Calculated properties

PtW₄Ta₅ (P4/mmm, tetragonal), (110)-oriented surface, 6.9 Å thick film / DFT-PBEsol / density of states within about 0.2 eV of the Fermi level: 0.947 states/eV per atom